First-principles data

crystal & symmetry & functional & theoretical band gap of the free-standing monolayer [eV] \\
\hline
monoclinic PbBi$_2$O$_4$ & P2, #3 & optB86b-vdW & 1.81 \\